Computed values

Au4Ag4Ge [I4/mmm, no. 139] by HISS (remark: doubtful) => density of electronic states g(E) within roughly 0.2 eV on either side of the Fermi level 0.205 states/eV per atom